First-principles data

CuPt3, (110)-oriented film, thickness ≈ 10 Å, indexed as {100} in the underlying cubic cell, Ni substituted for the outermost Pt / r2SCAN meta-GGA (remark: doubtful) / work function: 4.4 eV
Pd4Pt2La2B [I4/mmm, No. 139] / WC / calculated band gap: 0.0 eV
NaBaAgSnSe4 [I-4] / optB88-vdW / mean electron effective mass: 0.20 electron masses
Cs2TeCl4I2(101) surface [I4/mmm, No. 139], 18.8 Å slab / HSE06 hybrid DFT / calculated band gap: 2.6 eV
LuSbI6 [C2, No. 5] / HSE06+SOC / calculated widest gap near the Fermi level: 2.676 eV / calculated gap between filled and empty levels: 2.676 eV
Nb2TiGe6(001) surface [C222, No. 21], 6.8 Å slab / HISS (remark: doubtful: it includes the strain energy of another functional's geometry) / surface energy: 2.2 J/m²
Sc4N2Se3 [C2/m, No. 12] / SCAN+rVV10 / mean electron effective mass: 0.79 electron masses
InNiCoSb [Pmma, No. 51], neutral antisite Co on the Sb sublattice (Co(Sb)), 32-atom simulation cell / r2SCAN meta-GGA / density of states within about 0.4 eV of the Fermi level: 0.581 states/eV per atom / spin polarisation near the Fermi level: -21.76 % / net spin moment of the cell: 11.87 μB / largest spin moment on one atom: 2.246 μB
Zn2CaRb2Se4 [C2/m, No. 12] / HSE06 hybrid DFT / volume: 29 Å³ per atom
Ta2HfGe2 [P4/mbm, No. 127] / PET-MAD-S 1.6 (machine-learned potential) / volume: 17 Å³ per atom
Al2Ir6B(111) surface [Fm-3m, No. 225], 18.1 Å slab / HSE06 hybrid DFT / density of states within about 0.2 eV of the Fermi level: 0.385 states/eV per atom
PbSn2SSe2 [I4/mmm], neutral Sn vacancy, 30-atom cell / r2SCAN meta-GGA (remark: doubtful: the cells may differ in a second way, such as a distortion that only some of them made, so their differences needn't come from the stated change) / largest shift of a host atom: 0.212 Å